formula  symmetry  theory  density of states within about 0.4 eV of the Fermi level [states/eV per atom]  highest zone-centre vibration of the computed cell [cm⁻¹]
ordered Zr₁.₅Ti₁.₅Ir  No. 155  DFT (PBEsol)  1.269  284.8